Crystal	Symmetry	Case	Theory	Remark	Electron affinity [eV]
BiPtS(001) slab	P2₁3	12.6 Å film	DFT-HSE06	doubtful	4.60